First-principles data

At the r²SCAN+rVV10 level, trigonal Ir1 Pt2 Te6 (P-31m, trigonal) (remark: metallic, and in good metals electrons carry most of the heat) shows a Pugh ratio (K/G) of 1.58, a longitudinal sound velocity of 3.35 km/s, a transverse elastic wave velocity v_t of 1.96 km/s, an average sound speed v_avg of 2.18 km/s, a Debye temperature of 222 K and an amorphous limit of the lattice thermal conductivity of 0.48 W/m-K.

According to r2SCAN, Na3Eu2(BO3)3 (Amm2) has a VB1–VB2 splitting in the spin channel of the VBM of 0.00 eV.

According to r2SCAN, rhombohedral Ni8 Sc3 Ti1 (R3m, rhombohedral) has an imaginary dielectric function ε_2 (interband only) at 3 eV of 14 and an imaginary dielectric function ε_2 (interband only) at 5 eV of 7.9.

According to r2SCAN, Hf2ZnAl3 (R-3m) has a bulk modulus B_0 of 128 GPa.

At the r2SCAN level, orthorhombic Ba1 Be1 S2 (Ama2, orthorhombic) shows an average volume per atom of 24.4 Å3/atom.

According to r2SCAN, monoclinic Cu3 Ge2 Pd4 (C2/m, monoclinic) (remark: metallic, and in good metals electrons carry most of the heat) has a Pugh ratio (K/G) of 3.39, a longitudinal sound velocity of 4.73 km/s, a transverse elastic wave velocity v_t of 2.18 km/s, an average sound speed v_avg of 2.45 km/s, a Debye temperature of 305 K and an amorphous limit of the lattice thermal conductivity of 0.88 W/m-K.

According to r²SCAN+rVV10, Y4Se3 (R-3m) has an absorption cross section per unit volume of a small sphere in water from 400 to 700 nm of 43 μm²/μm³ and an absorption cross section per unit volume of a small sphere in water from 700 to 1350 nm of 5.5 μm²/μm³.

At the r²SCAN+rVV10 level, Cs2NbBr2Cl4 (I4/mmm) shows a saturation magnetization of 0.041 T.

At the r2SCAN level, hexagonal Ce4 O1 S6 (P63mc, hexagonal) shows a Ce 5d projected DOS at the Fermi level (states/eV per Ce atom) of 0.031, a Ce 4f projected DOS at the Fermi level (states/eV per Ce atom) of 3.48, an O 2p projected DOS at the Fermi level (states/eV per O atom) of 0.015 and a S 3p projected DOS at the Fermi level (states/eV per S atom) of 0.069.

At the r2SCAN level, 99Ru Mössbauer spectroscopy of C15 ThRu2 shows an EFG asymmetry parameter η at the Ru site of 0.00.

At the r2SCAN level, monoclinic Pd2 Sn3 Sr2 (C2/m, monoclinic) shows a Fermi-level density of states g(E_F) in the presence of SOC of 0.48 per eV per atom.

According to r²SCAN+rVV10, NaPr4N2I7 (Pna21) has an E_f of -1.71 eV atom⁻¹.

At the r2SCAN level, tetragonal Hf1 Ir2 Mg1 (P4/mmm, tetragonal) shows a shear modulus of 81.7 GPa, a modulus of elasticity in tension of 214 GPa, a Poisson's ratio ν of 0.31, a volumetric mass density of 15.1 g cm⁻³, a bulk modulus under hydrostatic loading of 186 GPa and an A^U of 1.2.

At the r2SCAN level, monoclinic Cr1 Mn2 S1 Se3 (Cm, monoclinic) shows a shear modulus of 28.9 GPa, a modulus of elasticity in tension of 74.4 GPa, a Poisson's ratio ν of 0.29, a volumetric mass density of 5.16 g cm⁻³, a bulk modulus under hydrostatic loading of 57.2 GPa and an A^U of 0.16.

According to r²SCAN+rVV10, monoclinic Br4 Cl1 Li1 Pb2 (C2/m, monoclinic) has a hole effective mass at 15° from the normal to the bc plane of 0.76 m₀, a m_h* along b of 0.97 m₀ and a hole effective mass at 15° from the c axis of 6.3 m₀.

At the r2SCAN level, tetragonal Ge2 Mn2 Np1 (I4/mmm, tetragonal) shows a magnetic moment per atom of 0.00 μ_B/atom.